According to DFT-PBEsol, ordered In0.4Ga0.6As0.4Sb0.6 (Imm2) has an incompressibility of 53 GPa.
At the DFT-PBEsol level, a slab cut parallel to the (010) plane of tantalum niobium phosphide Ta2NbP (about 14 Å thick, orientation given in the ordered crystal's axes, with vanadium in place of the outermost niobium) shows an avg. NN distance rNN of 2.512 Å, a thickness t measured between outermost atomic centres of 12.53 Å and a substituent–host nearest-neighbor distance in the film of 2.337 Å.
At the vdW-DF2 level, the Y-Pd-Au compound YPd3Au4 (I4/mmm) shows a D(E) averaged from about 0.2 eV below to about 0.2 eV above EF of 0.496 states/eV per atom.
At the DFT-r2SCAN level, chlorine at the selenium position (3-fold site) in γ-GeSe4Sr2 (sublattice concentration 1/16) shows a ΔE_sub of -0.25 eV.
At the DFT-HSE06 level, the (11-20) CsIO6Ti surface (P312) (7.8 Å thick layer) shows an E_surf of 0.52 J m-2.
According to DFT-HSE06, copper at the cobalt position in magnesium ruthenium cobalt antimonide Mg2RuCoSb2 (C2/c) (sublattice concentration 1/4) has a D(E) averaged from about 0.4 eV below to about 0.4 eV above EF of 0.326 states/eV per atom, an electron spin polarization in an energy window around EF of 12.16 %, a net spin magnetization integrated over the cell of 3.111 Bohr magnetons and a max. atomic spin moment ms of 1.706 Bohr magnetons.
At the DFT-PBEsol level, VCrFe (P4/nmm) shows a volume of 11.5 Å3/atom.
According to DFT-PBEsol, Cr substituting for Ni (site 1 of 3) in Mg3Ni5O8 (R-3m) (1 in 10) (remark: not the ground state; doubtful: the cells may be in different spin or electronic states, so their differences needn't come from the stated change) has a D(E) averaged from about 0.4 eV below to about 0.4 eV above EF of 0.262 states/eV per atom, an electron spin polarization in an energy window around EF of -81.57 % and a net spin magnetization integrated over the cell of 20 Bohr magnetons.
According to optPBE-vdW, a freestanding sheet of GeInSbTe4 (R3m) (2L) (remark: doubtful) has an E_vac − E_VBM of 5.51 eV.
At the DFT (LDA) level, RbCdBiCl6 (P312) shows a volume of 30.2 Å3/atom.
At the DFT-PBEsol level, a neutral barium vacancy defect in double perovskite Ba2CdO6W (Fm-3m) (30-atom supercell, referenced to the pure elements) shows a formation energy of 8.85 eV.
According to rev-vdW-DF2, a neutral silver vacancy defect in Ba-Sr-Ag compound Ba2SrAg2 (P4/mbm) (30-atom simulation cell) has a D(E) averaged from about 0.4 eV below to about 0.4 eV above EF of 0.826 states/eV per atom.
At the MEAM (force field) level, the Co-Cu compound Co2Cu5 (R-3m) (remark: without LO-TO splitting) shows a maximum zone-center phonon frequency (no LO-TO splitting) of 257 cm-1.
According to DFT-HSE06, the (100) surface of YRh2B2C (I4/mmm) (5.6 Å film) has a D(E) averaged from about 0.2 eV below to about 0.2 eV above EF of 0.239 states/eV per atom.
At the OFR2 level, silver at the hafnium position in hafnium nickel silicide HfNi2Si2 (I4/mmm) (sublattice concentration 1/5) shows a D(E) averaged from about 0.4 eV below to about 0.4 eV above EF of 0.539 states/eV per atom.
At the DFT-PBEsol level, the (110) surface plane of Ce-Hg compound CeHg (Pm-3m) (8.0 Å thick layer) shows a workfunction of 3.32 eV.
According to RS-DDH, a neutral cadmium self-interstitial in Cd3Se2Te (I-4m2) (30-atom simulation cell) (remark: doubtful: the k-mesh, or the interpolation on it, may be too coarse) has a computed largest gap near EF of 0.655 eV and a computed HOMO-LUMO energy gap ΔEHL of 0.649 eV.
At the DFT-r2SCAN level, copper at the palladium position (site 3 of 4) in Hf-Pd-Zn compound HfPd9Zn2 (P4/mmm) (sublattice concentration 1/18) shows an a-axis lattice constant of 3.959 Å, a lattice parameter c of 11.37 Å, an avg. dopant–NN distance (12 neighbors) of 2.708 Å and a change in average atomic volume of -0.929 %.
According to DFT-r2SCAN, the hafnium selenide Hf2Se (P6_3/mmc) has a D(E) averaged from about 0.2 eV below to about 0.2 eV above EF of 0.363 states/eV per atom.
According to HSEsol, the V-Mo-Fe compound V2MoFe (P4/mmm) has a D(E) averaged from about 0.4 eV below to about 0.4 eV above EF of 0.328 states/eV per atom.
According to DFT-PBEsol, a neutral magnesium vacancy defect in Mg-Sc-Cu-Ga compound MgScCu2Ga2 (P-3m1) (36-atom simulation cell) has a D(E) averaged from about 0.4 eV below to about 0.4 eV above EF of 0.473 states/eV per atom.
According to DFT-r2SCAN, antimony at the niobium position (3-fold site) in lithium barium niobium oxide LiBa5Nb4O15 (R-3m) (sublattice concentration 1/4) has a ΔE_sub of 5.31 eV.
According to DFT-HSE06, Ti substituting for Sc (site 1 of 3) in MgSc3Pt2 (Pmc21) (1 in 12) has a D(E) averaged from about 0.4 eV below to about 0.4 eV above EF of 0.551 states/eV per atom.
At the DFT-PBEsol level, the (100) surface plane of zinc telluride ZnTe (P4_2/mnm) (11.1 Å thick layer) shows an E_vac − E_VBM of 5.27 eV. Experimentally, ZnTe (phase not stated) has an ionisation energy of 5.76 eV (photothreshold).